First-principles data

- Ru(acac)2 adsorbed on Al-terminated RuAl(100), acac: acetylacetonate: rev-vdW-DF2 net Bader charge on the adsorbate -3.67 e, work function change on adsorption (one adsorbate per 1.61 nm²) 0.15 eV, highest harmonic wavenumber of the adsorbate 3054 cm-1
- adsorbed BCl3 on rutile SnO2(110) after fluorination to 4.7 terminal plus 4.7 bridging F per nm², adsorbed without dissociation, 0.78/nm²: r2SCAN+rVV10 (remark: at best metastable, as a reacted form is lower in r2SCAN+rVV10) net Bader charge on the adsorbate 0.04 e, vacuum level shift on adsorption -0.11 eV
- H2S/hydroxylated bixbyite In2O3(111), bridging OH density 3.4 nm⁻², adsorbed without dissociation, 0.56/nm²: r2SCAN+rVV10 (remark: at best metastable, as a reacted form is lower in r2SCAN+rVV10) net Bader charge on the adsorbate -0.02 e, vacuum level shift on adsorption 0.31 eV
- atomic F adsorbed on Mo(321) precovered with 7.2 F per nm², 1.11 nm² cell: rev-vdW-DF2 net Bader charge on the adsorbate -0.72 e, work function change on adsorption 0.00 eV, highest harmonic wavenumber of the adsorbate 374 cm-1
- CCHCHC adsorbed on Si-terminated C54-TiSi2(111): rev-vdW-DF2 (remark: the surface itself rearranges) net Bader charge on the adsorbate -3.31 e, work function change on adsorption (one adsorbate per 1.36 nm²) -0.16 eV, highest harmonic wavenumber of the adsorbate 3055 cm-1
- CH on Ru(10-11): rev-vdW-DF2 net Bader charge on the adsorbate -0.60 e, work function change on adsorption (one adsorbate per 0.93 nm²) -0.15 eV, highest harmonic wavenumber of the adsorbate 2886 cm-1
- Ir(acac) adsorbed on Ir(211), acac: acetylacetonate: rev-vdW-DF2 net Bader charge on the adsorbate -0.19 e, work function change on adsorption (one adsorbate per 1.09 nm²) -1.10 eV, highest harmonic wavenumber of the adsorbate 3061 cm-1
- TaCl5 adsorbed on hydroxylated α-Al2O3(0001), with 15.3 bridging OH per nm², coverage 0.73 per nm², intact: r2SCAN+rVV10 (remark: a bond of the surface opens) net Bader charge on the adsorbate -0.18 e, vacuum level shift on adsorption 1.55 eV